TlNaS$_2$O$_7$ (space group P-1) | HSE06 | calculated least direct gap: 6.40 eV | calculated band gap with spin-orbit coupling: 6.03 eV | calculated least direct gap with spin-orbit coupling: 6.11 eV